compound & symmetry & system & functional & remark & result \\
\hline
wurtzite GaN with 4.17% Li and 8.33% Ti on the cation sublattice & - & cell relaxed to zero stress, single Ga₄₂Ti₄Li₂N₄₈ SQS, all units switched together via the layered hexagonal phase & DFT (LDA) & the same calculation in r2SCAN+rVV10 missed its lab check; real films switch at far lower fields & intrinsic coercive field from max. dE/dP along the path, forward switching 34.0 MV/cm; E_c (intrinsic, max. path slope, backward) 33.3 MV/cm \\
monoclinic ZrO₂ & - & substitutional strontium on the zirconium site adjacent to substitutional gallium on the zirconium site, charge -3, atom: O with 1 Ga at 1.87 Å, 1 Zr at 2.02 Å and 1 Sr at 2.36 Å, 1.9 Å from the defect & HSE06 ΔSCF on r2SCAN geometries & such values missed their lab check & O 1s XPS chemical shift vs. the equivalent site in the defect-free crystal -1.21 eV; O 1s XPS chemical shift vs. the mean of all oxygen sites in the defect-free crystal -1.46 eV \\
heavily Si-doped GaAlAs₂ (P-4m2) with 3.12% substitution on the As sublattice (6.8×10²⁰ cm⁻³) & - & ordered alloy, periodically repeated neutral dopants, lattice constants fixed at the undoped r2SCAN values, no SOC & DFT-r2SCAN & not checked against measurements & Fermi-surface band velocity as a fraction of the undoped band's, corrected for folding by the dopant superlattice 0.96; unfolded spectral weight at the Fermi level 88 %; silicon admixture in the band at the Fermi energy 6.5 %; host band weight on the substitution site before doping (at the Fermi surface) 2.4 % \\
rutile SnO₂, clean (110) surface & - & ordered monolayer of the amine C10H6F17N (R-NH2 → RNH2*, R = 1H,1H,2H,2H-perfluorodecyl), packing density 2.33 molecules/nm², 1 per supercell & optB88-vdW on rev-vdW-DF2 geometries & this kind of calculation missed its lab check; sensitive to the slab's thickness; such changes were mostly too negative & work function change upon coating (vacuum level shift, no band bending) -1.42 eV \\
ZrN & Fm-3m & free-standing 2.29 nm thick (100) film, 10 atomic layers & RPBE on rescaled r2SCAN geometries & this method missed its lab check on elements' work functions & work function 2.13 eV \\
H abstraction from CH₃CH₂OH* forming CH₃CHOH* and H* on Rh(111) functionalized with 1.9 acac per nm² & - & 1.57 nm² cell, acac: acetylacetonate & optB88-vdW//rev-vdW-DF2 & the same calculation in rev-vdW-DF2 missed its lab check on clean surfaces' barriers; any barrier to entering the layer is left out & apparent activation barrier, referenced to the gas-phase reactant -0.05 eV \\
α-cristobalite SiO₂(101) surface with 4.9 single silanol groups per nm² & - & band of the torsion of OH bonded to Si (mixed with the skeletal bend at B bonded to three O; one mode per cell) at the reacting site after the step B-O-H* + Hf(NMe2)4 → B-O-Hf(NMe2)3* + HNMe2 (earlier: BCl3 binds at O-H and loses Cl as HCl, then H2O replaces the grafted group's Cl with OH, releasing HCl (twice)), A_cell = 1.6 nm² & r2SCAN+rVV10 & the product may have lower forms; less sure, as it couples to atoms that were held & assigned motion's contribution to the vibrational band 49 % \\
GaAs & F4̄3m & under (111)[11̄0] shear, all other stress components relaxed & DFT-r2SCAN & - & lowest phonon frequency at 28% shear strain (small-supercell wavevectors, translational modes excluded, negative if imaginary) 1.27 THz \\